Calculated properties

[r2SCAN+rVV10] monoclinic Ce2 K3 Na1 S6 (C2/m): hole mass (along a) = 2.8 m_e, hole mass (along b) = 3.1 m_e, hole mass (normal to the ab plane) = 22 m_e
[r2SCAN+rVV10] RbNaThBr6 (P-31c): hole mass (in the ab plane) = 18 m_e, hole mass (along c) = 8.1 m_e
[r2SCAN+rVV10] Cs2N2Te (R-3m): hole mass (in the ab plane) = 1.9 m_e, hole mass (along c) = 2.1 m_e
[r2SCAN+rVV10] monoclinic As2 Cs1 S7 Y1 (C2): hole mass (at 19° from [10−1]) = 2.3 m_e, hole mass (along [101]) = 3.3 m_e, hole mass (along b) = 3.3 m_e
[r²SCAN] monoclinic Ag2 O6 Te1 Zn2 (C2/m): hole mass (at 3° from [10−1]) = 1.3 m_e, hole mass (along b) = 1.6 m_e, hole mass (at 7° from [101]) = 4.0 m_e
[r2SCAN+U+rVV10] rhombohedral Br2 Cl1 Mn1 Rb1 (R-3m): hole mass (in the ab plane) = 2.2 m_e
[r2SCAN+rVV10] monoclinic Ba2 Ge1 Se5 (P21/c): hole mass (along b) = 1.3 m_e, hole mass (at 2° from a) = 1.7 m_e, hole mass (at 2° from the normal to the ab plane) = 7.4 m_e
[r2SCAN+rVV10] orthorhombic Au1 Ba1 Te3 Y1 (Pnma): hole mass (along b) = 0.18 m_e, hole mass (along a) = 0.72 m_e, hole mass (along c) = 0.95 m_e
[r²SCAN] monoclinic Ag1 Hg1 P1 S4 (Pc): hole mass (at 5° from the normal to the ab plane) = 0.72 m_e, hole mass (along b) = 1.0 m_e, hole mass (at 5° from a) = 1.6 m_e
[r²SCAN] TlMnAs3S6 (P31c): hole mass (in the ab plane) = 6.4 m_e, hole mass (along c) = 3.2 m_e
[r²SCAN] tetragonal Ir1 K2 O4 Ra1 (I-4m2): hole mass (in the ab plane) = 5.5 m_e, hole mass (along c) = 30 m_e
[r²SCAN] PtAuF6 (P-1): hole mass (at 21° from [011]) = 2.8 m_e, hole mass (at 13° from a) = 5.5 m_e, hole mass (at 10° from [01−1]) = 15 m_e
[r²SCAN] CsCaPO4 (P21/m): hole mass (along b) = 9.8 m_e, hole mass (at 3° from a) = 12 m_e, hole mass (at 3° from the normal to the ab plane) = 22 m_e
[r2SCAN+rVV10] orthorhombic Br2 O11 Te6 (Cmcm): hole mass (along b) = 0.83 m_e, hole mass (along c) = 2.1 m_e, hole mass (along a) = 5.4 m_e
[r²SCAN] trigonal K1 O8 P2 Te1 (P-3): hole mass (in the ab plane) = 10 m_e, hole mass (along c) = 15 m_e
[r2SCAN+rVV10] monoclinic Ag1 Au1 Ba1 Ge1 S4 (C2): hole mass (at 20° from the normal to the bc plane) = 0.30 m_e, hole mass (along b) = 0.53 m_e, hole mass (at 20° from c) = 0.65 m_e
[r2SCAN+rVV10] BiIn2S4 (P4/nnc): hole mass (in the ab plane) = 1.5 m_e, hole mass (along c) = 13 m_e
[r²SCAN] Ag2SeO4 (Fddd): hole mass (along c) = 3.4 m_e, hole mass (along a) = 3.5 m_e, hole mass (along b) = 5.7 m_e
[r²SCAN] monoclinic ordered In0.5Ga1.5O3 (Cm): hole mass (along c) = 0.66 m_e, hole mass (along b) = 10 m_e
[r2SCAN+U] Li4MnSbO6 (C2): hole mass (along b) = 5.7 m_e, hole mass (at 14° from the normal to the ab plane) = 6.6 m_e, hole mass (at 14° from a) = 23 m_e
[r²SCAN] rhombohedral Li3 O3 Rh1 (R-3): hole mass (in the ab plane) = 3.4 m_e, hole mass (along c) = 11 m_e
[r²SCAN] rhombohedral As1 Cs1 Mg1 O4 (R-3): hole mass (in the ab plane) = 8.4 m_e, hole mass (along c) = 19 m_e
[r2SCAN+U+rVV10] orthorhombic Cl1 Co1 I1 (Pna21): hole mass (along a) = 2.1 m_e, hole mass (along c) = 2.9 m_e, hole mass (along b) = 4.4 m_e
[r²SCAN] orthorhombic Ca1 Mo1 O8 Pa2 (Cmmm): hole mass (along a) = 2.0 m_e, hole mass (along b) = 2.2 m_e